Formula	Space group	System	Method	Calculated E_gap [eV]
ScAlN2	R3m, No. 160	+1% axial strain in the [0001] direction	HSE06 hybrid DFT	4.20